Calculated properties

r²SCAN, from the optical spectrum gives NbWSe₄ (P6̄m2) an intraband plasma energy ħω_p of 2.03 eV.
PBEsol, from the optical spectrum gives La4Al3O10 (I4/mmm) (wavelength: 555, thickness: 200) an intraband plasma energy ħω_p of 1.73 eV.
r²SCAN, from the optical spectrum predicts that Zr₂Cu₇ (C2/m) has an intraband plasma energy ħω_p of 3.61 eV.
r²SCAN, from the optical spectrum predicts that Sr₅Ti₅O₁₃ (P1̄) has an intraband plasma energy ħω_p of 1.38 eV.
r²SCAN, from the optical spectrum gives Ba₄ZrNb₉O₁₈ (I4/mmm) an intraband plasma energy ħω_p of 2.62 eV.
r²SCAN, from the optical spectrum predicts that La2Cu2Sn (P4/mbm) has an intraband plasma energy ħω_p of 3.21 eV.
r²SCAN+D4, from the optical spectrum gives Ta₈Al (I4/mmm) an intraband plasma energy ħω_p of 4.44 eV.
r²SCAN+rVV10, from the optical spectrum gives Ag₃SbTe₄ (C2/m) an intraband plasma energy ħω_p of 4.10 eV.
r²SCAN, from the optical spectrum gives pentamagnesium digallide (Ibam) an intraband plasma energy ħω_p of 5.11 eV.
r²SCAN+rVV10, from the optical spectrum gives HoCo₂Si₂ (I4/mmm) an intraband plasma energy ħω_p of 4.12 eV.
r²SCAN, from the optical spectrum gives Mn₁₂Ge₅ (R32) an intraband plasma energy ħω_p of 1.58 eV.
r²SCAN+rVV10, from the optical spectrum predicts that BaPd₃Sb₂ (C2/m) has an intraband plasma energy ħω_p of 3.40 eV.